According to hybrid DFT (HSE06), near-interfacial V_O defect with one H atom added, a-HfO2 on a-SiO2 (2.7 Å into the a-HfO2 from interface 1) (remark: one site in one model; includes a wider rearrangement of the stack; a lower structure may be missing; not checked against measurements) has a binding energy (positive if bound) relative to interstitial H 3.8 Å into the amorphous HfO2, Fermi level at mid-gap of amorphous HfO2 of -0.80 eV.